DFT results

Formula & Space group & Case & Theory & Remark & Electronic DOS in a window of about ±0.2 eV centered on the Fermi energy [states/eV per atom] \\
\hline
CsKAl2Pb2 & P4mm & on the lattice of CsKIn2Pb2 & HSE06 & doubtful & 0.254 \\